## CuInP2S6 monolayer (CuInP2S6-type), at +2% biaxial strain, in a form with the mobile ion in the middle plane, moved towards the other metal, on the polar form's lattice
LDA results
remark: not checked against measurements
energy relative to the polar form: 215.94 meV per 10-atom cell